Simulation summary

- NiPt2Ag2Fe5 (Pmm2): r2SCAN (remark: doubtful: it includes the strain energy of another functional's geometry) energy relative to the composition-weighted average of Fe5Pt4Ni and Fe5Ag4Ni in their Pmmm forms -18.5 meV/atom